{"compound": "indium gallium sulfide InGaS2", "system": "nanosheet", "method": "PW91", "calculated band-gap energy [eV]": 2.07}
{"compound": "Pt2Ni2GeSi3", "space_group": "#6", "system": "under uniaxial strain of +1.5% in the [100] direction", "method": "LDA", "calculated band-gap energy [eV]": 0.00}
{"compound": "yttrium orthoaluminate", "space_group": "#62", "system": "under uniaxial strain of -2% in the [001] direction", "method": "PBEsol", "calculated band-gap energy [eV]": 5.76}
{"compound": "MoCrO6", "space_group": "Amm2", "system": "+3.6% biaxial strain in the (001) plane", "method": "PBE", "calculated band-gap energy [eV]": 1.17}
{"compound": "Ti-Co-Cu-Ni compound TiCoCuNi", "space_group": "#99", "method": "r2SCAN+rVV10", "calculated band-gap energy [eV]": 0.00}
{"compound": "cubic lead fluoride", "observed": "band gap = 5.0 eV (cubic)", "method": "GW (G0W0 from PBE)", "calculated band-gap energy [eV]": 6.45}
{"compound": "strontium lead titanium oxide Sr2PbTiO6", "space_group": "#99", "system": "under uniaxial strain of -0.5% in the [100] direction", "method": "PBEsol", "calculated band-gap energy [eV]": 0.77}
{"compound": "wurtzite beryllium telluride", "space_group": "#186", "system": "under uniaxial strain of +1.5% in the [11-20] direction", "observed": "unstrained BeTe (F-43m): band gap = 2.8 eV", "method": "GW (G0W0 from PBE)", "calculated band-gap energy [eV]": 2.89}
{"compound": "Ca3SiTe", "space_group": "P-6m2", "method": "PBE", "remark": "doubtful: the gap is so narrow that the bands may be crossed or inverted", "calculated band-gap energy [eV]": 0.08}
{"compound": "zirconium tantalum niobium nitride ZrTa3Nb4N8", "space_group": "#156", "system": "(0001) biaxial strain, ε = +1%", "method": "PBEsol", "calculated band-gap energy [eV]": 0.00}
{"compound": "MoReSe4", "system": "sheet, -1% biaxial strain in its plane", "method": "WC", "calculated band-gap energy [eV]": 0.00}
{"compound": "Cs4HfSnCl12", "space_group": "R-3m", "system": "-3% biaxial strain in the (10-10) plane", "method": "HSE06@PBE", "calculated band-gap energy [eV]": 4.24}